Computed values

Co3Ni (space group Pmmn), (1 0 0)-oriented surface, 4.0 Å thick film
functional: r2SCAN
remark: doubtful: it includes the strain energy of another functional's geometry
surface formation energy: 2.2 J/m^2

ScIn2N3 (space group Immm)
functional: PBEsol
hole effective mass (harmonic mean over directions): 0.427 m_0
VRH shear modulus G: 105.2 GPa
Hill-averaged Young's modulus: 266.2 GPa
ν (Hill average): 0.265
polycrystalline longitudinal sound velocity: 6.747 km/s

LaRu2In2B (space group P4/mmm), P at the B position, substituted fraction x = 1/4
functional: PBEsol
substitution energy: -0.8 eV

RbAg3Se2 (space group C2/m), neutral Ag antisite on the Se site (site 1 of 2), vs. pure elements, 36 atoms/cell
functional: PBEsol
energy of formation: 2.1 eV

Pd3Au2AgSn6 (space group C2/m)
functional: r2SCAN
minimum nearest-neighbour distance: 2.729 Å

BiSeBr (space group P6_3mc), isolated sheet, layer count 1
functional: HSE06+D3
remark: doubtful
electron affinity: 4.8 eV

HgZn2S3 (space group R3m), Cu at the Zn position (site 1 of 2), substituted fraction x = 1/8
functional: r2SCAN+rVV10
substitution energy: 1.7 eV

Sc2SiTe (space group R-3m), (10-10) surface, 4.5 Å film
functional: LDA
DOS within ~0.2 eV of E_F: 0.912 states/eV per atom

Ti2Sn (space group P6_3/mmc), Bi at the Ti position (11-fold site), substituted fraction x = 1/24
functional: r2SCAN
substitution energy: 3.2 eV

D03 Fe3Al, Ge at the Al position, substituted fraction x = 1/8
functional: PBEsol+DMFT
largest persistent d-electron local moment in the paramagnet: 2.307 μB
maximum equal-time d-shell moment: 2.602 μB

H2InAsO5 (space group P-1), Zn at the In position, substituted fraction x = 1/4
functional: LDA
remark: doubtful: it includes the strain energy of another functional's geometry
substitution energy: 2.6 eV

Sr3Al2SnGe (space group Imm2)
functional: r2SCAN+D3(BJ)-ATM
volume per atom: 30 Å3/atom

Ba4RhO (space group P2/m), neutral Rh self-interstitial, 24 atoms per supercell
functional: r2SCAN
maximum change in position of a host atom: 0.746 Å

Nb2O5 (space group P-1), Ga at the Nb position, substituted fraction x = 1/8
functional: r2SCAN+D3(BJ)
total magnetic moment per cell: 2 μB
highest spin moment of any atom: 0.992 μB

UTcC2 (space group Pnma)
functional: HSE06
DOS within ~0.4 eV of E_F: 0.658 states/eV per atom

Si6GeSn5 (space group Cm), neutral Si-site vacancy (site 4 of 6), 36 atoms per supercell
functional: PBEsol
DOS within ~0.4 eV of E_F: 0.224 states/eV per atom

HfVGa, (100) film, about 9 Å thick (on the ordered crystal's own axes), with Al for the outermost Ga
functional: PBEsol
work function φ: 4.1 eV

Be2Zn3Se5 (space group R3m)
functional: r2SCAN
volume per atom: 21 Å3/atom

MgSnO2 (space group Pmm2), isolated sheet, layer count 1
functional: SCAN+rVV10
enthalpy of formation: -1.9 eV/atom

Nb6Ni7 (space group R-3m), (10-11)-oriented surface, 12.4 Å thick film
functional: HISS
computed energy band gap: 0.0 eV

Hf2WTiC4 (space group R3m)
functional: PBEsol
lowest ω_opt(Γ) (< 0 if imaginary): 83.71 cm^-1

Cs2PdH4 (space group P4_2/mnm), neutral H self-interstitial, 28 atoms per supercell
functional: TASK
computed maximum gap around the Fermi energy: 1.903 eV
computed gap between the highest occupied and lowest unoccupied levels: 1.903 eV

Ag2MoBr6 (space group R-3), isolated sheet, layer count 1
functional: LDA
work function φ: 6.0 eV

Cu3ZnAl2 (space group Imma), neutral Zn antisite on the Cu site (14-fold site), vs. pure elements, 24 atoms/cell
functional: r2SCAN+D3(BJ)
remark: doubtful: it includes the strain energy of another functional's geometry
energy of formation: 0.9 eV